## amorphous InGaZnO4 of low density (5.53 g/cm³), Zn atom (bonded to 4 O; 3.54 Å from the defect) at interstitial H (charge -1; as a hydroxyl; nearest metals Zn at 2.3 Å, In at 2.5 Å, In at 2.6 Å, In at 3.0 Å and Ga at 3.5 Å)
r2SCAN results
remark: not checked against measurements; a learned potential made the glass; metals trap two of the electrons, and in HSE06 such forms are almost never as stable as charge +1; includes a lasting rearrangement of the glass; without the cell's charged background, about 0.2 eV higher per unit of positive charge; with the core hole its sign may differ
initial-state ΔBE(Zn 1s) vs. the Zn mean in the defect-free film: -0.64 eV
initial-state ΔBE(Zn 1s) vs. the same atom without the defect: -0.07 eV

## amorphous oxide with a metal composition of In:Ga:Zn = 2:1:3, Zn atom (bonded to 5 O; 3.39 Å from the defect) at interstitial H (charge -1; as a hydroxyl; nearest metals Zn at 2.5 Å, Zn at 2.6 Å, In at 2.7 Å, In at 2.9 Å and Zn at 2.9 Å)
r2SCAN results
remark: not checked against measurements; a learned potential made the glass; it may ionize in a larger cell; metals trap two of the electrons, and in HSE06 such forms are almost never as stable as charge +1; without the cell's charged background, about 0.2 eV higher per unit of positive charge; with the core hole its sign may differ
initial-state ΔBE(Zn 1s) vs. the Zn mean in the defect-free film: -0.34 eV
initial-state ΔBE(Zn 1s) vs. the same atom without the defect: 0.20 eV

## amorphous oxide with a metal composition of In:Ga:Zn = 1:3:6, Zn atom (neighbours O at 1.90, 1.93, 2.10 and 2.19 Å; nearest metal Zn at 2.66 Å; 3.9 Å from the defect) at interstitial H (charge +1; as a hydroxyl; nearest metals Zn at 2.5 Å, In at 2.5 Å, Zn at 2.8 Å, In at 2.8 Å and Zn at 2.8 Å)
r2SCAN results
remark: not checked against measurements; a learned potential made the glass; without the cell's charged background, about 0.2 eV higher per unit of positive charge; with the core hole its sign may differ
initial-state ΔBE(Zn 1s) vs. the Zn mean in the defect-free film: 0.70 eV
initial-state ΔBE(Zn 1s) vs. the same atom without the defect: 0.82 eV

## amorphous In-Ga-Zn oxide (In:Ga:Zn = 4:2:3), Zn atom (bonded to 5 O; 3.45 Å from the defect) at an O vacancy holding one H (charge +1; as H on metal; the missing O was bonded to 2 In and 1 Ga; nearest metals Ga at 1.7 Å, In at 2.2 Å, In at 2.3 Å, Zn at 2.7 Å and Zn at 3.5 Å)
r2SCAN results
remark: not checked against measurements; a learned potential made the glass; without the cell's charged background, about 0.2 eV higher per unit of positive charge; with the core hole its sign may differ
initial-state ΔBE(Zn 1s) vs. the Zn mean in the defect-free film: 0.04 eV
initial-state ΔBE(Zn 1s) vs. the same atom without the defect: 0.12 eV